First-principles data

When PtSbTe (P2₁3, No. 198) is calculated with r2SCAN+rVV10, the density is 10.35 g/cm³, the energy above competing phases is 48 meV/atom, the cohesive energy is 4.20 eV/atom and the states at Fermi level is 0.43 per eV per atom.
When gadolinium vanadium oxide (GdV₂O₄) (I4₁/amd, No. 141) is calculated with r2SCAN meta-GGA, the density is 6.71 g/cm³, the energy above competing phases is 53 meV/atom, the cohesive energy is 6.45 eV/atom and the states at Fermi level is 0.10 per eV per atom.
When the (112̄6) face of Ta₆Zn₇ intermetallic (R3̄m, No. 166) is calculated with r2SCAN meta-GGA, the surface energy is 2.39 J/m2.
When Sr2NbO4 (I4/mmm) is calculated with r2SCAN+rVV10, the least plasma energy over polarisations is 0.29 eV, the ratio of the second-greatest to the greatest of the three principal plasma energies is 1, the share of sunlight that a flat surface absorbs is 66 %, the transmittance of daylight through a film 10 nm thick is 92 %, the plasmonic quality −ε1/ε2 at 633 nm is 0.00 and the reflectance at 633 nm is 5 %.
When PbHg₂SiP₄ (I4̄, No. 82) is calculated with r2SCAN meta-GGA, the lattice thermal conductivity in its best direction at 300 K by the Boltzmann equation in r2SCAN is 1.87 W/(m K).
We ran r2SCAN meta-GGA on Fe5GaGe2 (Cmcm) (remark: the magnetic order is undecided) and found that its largest atomic moment is 2.92 μB, its magnetisation is 0.89 T, its size of the spin polarisation at Fermi level is 45 % and its lead of parallel spins over the best other order is -18 meV per magnetic atom.
We ran r2SCAN meta-GGA on the (105) face of lanthanum cobalt germanide (LaCo₂Ge₂) (I4/mmm, No. 139) and found that its work function is 3.40 eV.
When ZrCuSiAs-type LaZnAsO (P4/nmm) (temperature: 300, bands: hse06, carriers: electrons, doping: 19) is calculated with r2SCAN's bands fitted to HSE06's (without spin-orbit coupling), the band gap of the bands used, in HSE06 is 1.32 eV.
When AlMg₂SbN₄ (Pmn2₁, No. 31) is calculated with r2SCAN meta-GGA, the formation energy is -0.81 eV/atom.
When the (112̄6) face of indium tin telluride (InSnTe₂) (R3̄m, No. 166) is calculated with r2SCAN+rVV10, the work function is 4.38 eV.
We ran Boltzmann equation in r2SCAN+rVV10 on Ge₃TeSe₂ (P3m1, No. 156) and found that its share of the lattice thermal conductivity that is tunnelling between modes at 300 K by the Boltzmann equation in r2SCAN is 10.14 %, its ratio of the best direction's lattice thermal conductivity to the worst's at 300 K by the Boltzmann equation in r2SCAN is 2.07, its lattice thermal conductivity in its worst direction at 300 K by the Boltzmann equation in r2SCAN is 1.23 W/(m K), its mean width of the phonons, as a share of their frequency, at 300 K by the Boltzmann equation in r2SCAN is 2.98 % and its mean lattice thermal conductivity at 300 K by the Boltzmann equation in r2SCAN is 2.11 W/(m K).
When yttrium vanadium oxide (Y₃VO₆) (Cmc2₁, No. 36) (temperature: 300) is calculated with Boltzmann equation in r2SCAN (remark: without scattering by spins), the mean lattice thermal conductivity in r2SCAN at 300 K is 4.7 W/(m K), the lattice thermal conductivity in its worst direction at 300 K by the Boltzmann equation in r2SCAN is 3.40 W/(m K) and the ratio of the best direction's lattice thermal conductivity to the worst's at 300 K by the Boltzmann equation in r2SCAN is 1.79.